{"formula": "BaCd(CO3)2", "sg": "P21/m, No. 11", "xc": "r²SCAN", "density [g/cm³]": 4.71, "cohesive energy [eV/atom]": 5.49}
{"formula": "PbGe2O6", "sg": "P312", "xc": "HSE06", "computed band gap [eV]": 1.26}
{"formula": "Tl3AgTe2", "sg": "P21/m, No. 11", "xc": "HSE06", "computed least direct gap [eV]": 0.89}
{"formula": "NaLaFe4P4", "sg": "P4/mmm", "case": "no spin", "xc": "r2SCAN+rVV10", "formation energy [eV/atom]": -0.64}
{"formula": "TiCoH", "sg": "Pmma, No. 51", "xc": "r²SCAN", "shear modulus [GPa]": 99, "Young's modulus [GPa]": 248}
{"formula": "V3Mo2F12", "sg": "P-31m, No. 162", "xc": "r2SCAN+U", "remark": "the magnetic order is undecided", "largest atomic moment [μB]": 2.27, "magnetisation [T]": 0.14, "lead of parallel spins over the best other order [meV per magnetic atom]": -58}
{"formula": "Sr2Cu(OH)6", "sg": "P21/c, No. 14", "xc": "r²SCAN", "formation energy [eV/atom]": -1.65}
{"formula": "LiMn2RuO6", "sg": "R3, No. 146", "xc": "r²SCAN", "formation energy [eV/atom]": -1.82}